Computed values

HSE06 run on monoclinic Cd3ZnMg2Se4Te2 (space group Cm) finished: mean Zn–neighbor distance (4 nearest neighbors) = 2.586 Å, mean Cd–neighbor distance (4 nearest neighbors) = 2.688 Å
PBEsol run on triclinic ordered BeZn1.5Cd0.5Te3 (space group P1) finished: mean Zn–neighbor distance (4 nearest neighbors) = 2.631 Å
r²SCAN run on K2Na2Mg3ZnP4 (space group Fmm2) finished: mean Zn–neighbor distance (4 nearest neighbors) = 2.548 Å
r²SCAN run on monoclinic Zn3AsClI2 (space group Pm) finished: mean Zn–neighbor distance (4 nearest neighbors) = 2.550 Å